Compound; Case; Method; Remark; Fe–As stretching force constant for the 6th nearest As atom [eV/Å²]
zincblende BAs; point defect Fe_{i}, q = +1, 3 unpaired spins; DFT (PBEsol); "its small supercell probably lowers the symmetry; rough, as its electronic state depends on the k-points; sensitive to a small gap between the defect's levels"; 4.0